Calculated properties

scalar-relativistic LDA gives a system of two uncharged Na atoms in free space (lowest electronic state found, classical scattering by the repulsive part of the potential, by centre-of-mass energy) (remark: not checked against measurements) a σMT(E = 100 eV) of 2.27 Å², a σMT(E = 300 eV) of 1.15 Å², a σMT(E = 1000 eV) of 0.465 Å² and a σMT(E = 3000 eV) of 0.185 Å². scalar-relativistic Hartree-Fock predicts that the Ti–Ge pair (neutral atoms, isolated) (lowest electronic state found, classical scattering by the repulsive part of the potential, by centre-of-mass energy) (remark: not checked against measurements) has a σMT(E = 100 eV) of 3.82 Å², a σMT(E = 300 eV) of 2.26 Å², a σMT(E = 1000 eV) of 1.12 Å² and a σMT(E = 3000 eV) of 0.567 Å². scalar-relativistic CCSD(T) gives an isolated pair of neutral Rb and Sn atoms (lowest electronic state found, classical scattering by the repulsive part of the potential, by centre-of-mass energy) (remark: not checked against measurements) a σMT(E = 100 eV) of 5.38 Å², a σMT(E = 300 eV) of 3.28 Å², a σMT(E = 1000 eV) of 1.82 Å² and a σMT(E = 3000 eV) of 0.951 Å². scalar-relativistic r²SCAN gives the Be–Nb pair (neutral atoms, isolated) (lowest electronic state found, classical scattering by the repulsive part of the potential, by centre-of-mass energy) (remark: not checked against measurements) a σMT(E = 100 eV) of 2.23 Å², a σMT(E = 300 eV) of 1.20 Å², a σMT(E = 1000 eV) of 0.529 Å² and a σMT(E = 3000 eV) of 0.212 Å². scalar-relativistic LDA predicts that the Kr–Tc pair (neutral atoms, isolated) (lowest electronic state found, classical scattering by the repulsive part of the potential, by centre-of-mass energy) (remark: not checked against measurements) has a σMT(E = 100 eV) of 4.71 Å², a σMT(E = 300 eV) of 3.00 Å², a σMT(E = 1000 eV) of 1.62 Å² and a σMT(E = 3000 eV) of 0.847 Å². scalar-relativistic LDA gives the B–Rb pair (neutral atoms, isolated) (lowest electronic state found, classical scattering by the repulsive part of the potential, by centre-of-mass energy) (remark: not checked against measurements) a σMT(E = 100 eV) of 2.52 Å², a σMT(E = 300 eV) of 1.34 Å², a σMT(E = 1000 eV) of 0.579 Å² and a σMT(E = 3000 eV) of 0.235 Å². scalar-relativistic CCSD(T) predicts that the Cl–Sn pair (neutral atoms, isolated) (lowest electronic state found, classical scattering by the repulsive part of the potential, by centre-of-mass energy) (remark: not checked against measurements) has a σMT(E = 100 eV) of 4.34 Å² and a σMT(E = 300 eV) of 2.57 Å². scalar-relativistic PBE0 predicts that the Sc–Ga pair (neutral atoms, isolated) (lowest electronic state found, classical scattering by the repulsive part of the potential, by centre-of-mass energy) (remark: not checked against measurements) has a σMT(E = 100 eV) of 3.65 Å², a σMT(E = 300 eV) of 2.13 Å², a σMT(E = 1000 eV) of 1.07 Å² and a σMT(E = 3000 eV) of 0.544 Å². scalar-relativistic CCSD(T) predicts that the V–Zr pair (neutral atoms, isolated) (lowest electronic state found, classical scattering by the repulsive part of the potential, by centre-of-mass energy) (remark: not checked against measurements; less sure, as one determinant describes the pair poorly) has a σMT(E = 100 eV) of 3.73 Å², a σMT(E = 300 eV) of 2.39 Å², a σMT(E = 1000 eV) of 1.32 Å² and a σMT(E = 3000 eV) of 0.660 Å². scalar-relativistic ωB97M-V predicts that the Si–Cr pair (neutral atoms, isolated) (lowest electronic state found, classical scattering by the repulsive part of the potential, by centre-of-mass energy) (remark: not checked against measurements) has a σMT(E = 100 eV) of 3.03 Å², a σMT(E = 300 eV) of 1.80 Å², a σMT(E = 1000 eV) of 0.825 Å² and a σMT(E = 3000 eV) of 0.371 Å². scalar-relativistic CCSD(T) predicts that an isolated pair of neutral Sb and Os atoms (lowest electronic state found, classical scattering by the repulsive part of the potential, by centre-of-mass energy) (remark: not checked against measurements) has a σMT(E = 100 eV) of 5.66 Å² and a σMT(E = 300 eV) of 3.72 Å². scalar-relativistic PBE0 predicts that the Cu–Y pair (neutral atoms, isolated) (lowest electronic state found, classical scattering by the repulsive part of the potential, by centre-of-mass energy) (remark: not checked against measurements) has a σMT(E = 100 eV) of 3.83 Å², a σMT(E = 300 eV) of 2.41 Å², a σMT(E = 1000 eV) of 1.37 Å² and a σMT(E = 3000 eV) of 0.725 Å². scalar-relativistic ωB97M-V gives an isolated pair of neutral Ar and Zn atoms (lowest electronic state found, classical scattering by the repulsive part of the potential, by centre-of-mass energy) (remark: not checked against measurements) a σMT(E = 100 eV) of 3.38 Å², a σMT(E = 300 eV) of 1.94 Å², a σMT(E = 1000 eV) of 1.01 Å² and a σMT(E = 3000 eV) of 0.488 Å². scalar-relativistic r²SCAN predicts that a system of two uncharged Ge atoms in free space (lowest electronic state found, classical scattering by the repulsive part of the potential, by centre-of-mass energy) (remark: not checked against measurements) has a σMT(E = 100 eV) of 3.66 Å², a σMT(E = 300 eV) of 2.34 Å², a σMT(E = 1000 eV) of 1.32 Å² and a σMT(E = 3000 eV) of 0.679 Å². scalar-relativistic Hartree-Fock gives the C–F pair (neutral atoms, isolated) (lowest electronic state found, classical scattering by the repulsive part of the potential, by centre-of-mass energy) (remark: not checked against measurements) a σMT(E = 100 eV) of 1.18 Å², a σMT(E = 300 eV) of 0.663 Å², a σMT(E = 1000 eV) of 0.258 Å² and a σMT(E = 3000 eV) of 0.0853 Å². scalar-relativistic LDA predicts that an isolated pair of neutral Ar and Ga atoms (lowest electronic state found, classical scattering by the repulsive part of the potential, by centre-of-mass energy) (remark: not checked against measurements) has a σMT(E = 100 eV) of 3.54 Å², a σMT(E = 300 eV) of 2.01 Å², a σMT(E = 1000 eV) of 1.03 Å² and a σMT(E = 3000 eV) of 0.499 Å². scalar-relativistic PBE0 predicts that the Be–Cl pair (neutral atoms, isolated) (lowest electronic state found, classical scattering by the repulsive part of the potential, by centre-of-mass energy) (remark: not checked against measurements) has a σMT(E = 100 eV) of 1.81 Å², a σMT(E = 300 eV) of 0.838 Å², a σMT(E = 1000 eV) of 0.326 Å² and a σMT(E = 3000 eV) of 0.111 Å². scalar-relativistic ωB97M-V gives the Li–Cd pair (neutral atoms, isolated) (lowest electronic state found, classical scattering by the repulsive part of the potential, by centre-of-mass energy) (remark: not checked against measurements) a σMT(E = 100 eV) of 2.12 Å², a σMT(E = 300 eV) of 1.09 Å², a σMT(E = 1000 eV) of 0.464 Å² and a σMT(E = 3000 eV) of 0.186 Å². scalar-relativistic LDA predicts that the Sc–La pair (neutral atoms, isolated) (lowest electronic state found, classical scattering by the repulsive part of the potential, by centre-of-mass energy) (remark: not checked against measurements) has a σMT(E = 100 eV) of 4.56 Å², a σMT(E = 300 eV) of 2.81 Å², a σMT(E = 1000 eV) of 1.45 Å² and a σMT(E = 3000 eV) of 0.749 Å². scalar-relativistic PBE0 gives a system of two uncharged He atoms in free space (lowest electronic state found, classical scattering by the repulsive part of the potential, by centre-of-mass energy) (remark: the same calculation in r2SCAN missed its lab check on noble gases' repulsion below 80 eV) a σMT(E = 100 eV) of 0.306 Å² and a σMT(E = 300 eV) of 0.0825 Å². scalar-relativistic r²SCAN gives an isolated pair of neutral Co and Rb atoms (lowest electronic state found, classical scattering by the repulsive part of the potential, by centre-of-mass energy) (remark: not checked against measurements) a σMT(E = 100 eV) of 3.68 Å², a σMT(E = 300 eV) of 2.35 Å², a σMT(E = 1000 eV) of 1.33 Å² and a σMT(E = 3000 eV) of 0.677 Å². scalar-relativistic CCSD(T) predicts that an isolated pair of neutral Mn and Sn atoms (lowest electronic state found, classical scattering by the repulsive part of the potential, by centre-of-mass energy) (remark: not checked against measurements; less sure, as one determinant describes the pair poorly) has a σMT(E = 100 eV) of 4.57 Å² and a σMT(E = 300 eV) of 2.79 Å². scalar-relativistic PBE0 gives an isolated pair of neutral Na and Fe atoms (lowest electronic state found, classical scattering by the repulsive part of the potential, by centre-of-mass energy) (remark: not checked against measurements) a σMT(E = 100 eV) of 2.75 Å², a σMT(E = 300 eV) of 1.52 Å², a σMT(E = 1000 eV) of 0.704 Å² and a σMT(E = 3000 eV) of 0.325 Å². scalar-relativistic PBE0 gives the Ni–Rh pair (neutral atoms, isolated) (lowest electronic state found, classical scattering by the repulsive part of the potential, by centre-of-mass energy) (remark: not checked against measurements) a σMT(E = 100 eV) of 3.83 Å², a σMT(E = 300 eV) of 2.45 Å², a σMT(E = 1000 eV) of 1.39 Å² and a σMT(E = 3000 eV) of 0.760 Å².